[DFT (PBEsol)] WC in P6̄m2, nitrogen atoms randomly occupying carbon lattice sites, 2.9 defects per 100 lattice sites, i.e. 6% of the C sublattice: density of states at the Fermi level = 0.11 states/(eV atom)
[PBE0-D3(BJ)//ωB97X-D3(BJ)] gas-phase electron-impact dissociative ionization Mo(O)H + e⁻ → O⁺ + MoH + 2e⁻ (remark: not checked against measurements): thermochemical threshold energy at 0 K = 19.45 eV
[r2SCAN on r2SCAN+rVV10 geometries] hydroxylated monoclinic HfO2(-111), with 2.3 terminal OH and 2.3 bridging OH per nm², adsorbed product of the step O-H* + HfBr4 → O-HfBr3* + HBr, coverage 0.76 per nm² (remark: the product may have lower forms): shift of the vacuum level by the adsorbate (relative to the adsorbate-free surface) = 0.77 eV
[ωB97X-D3(BJ)] gaseous CHF3⁺, doublet, cation of: trifluoromethane: Hirshfeld charge on the C atom = 0.40 e, Hirshfeld charge on the H atom = 0.30 e, Hirshfeld charge on each F atom = 0.10 e, Hirshfeld spin population on the C atom = 0.18, Hirshfeld spin population on the H atom = 0.42, Hirshfeld spin population on each F atom = 0.14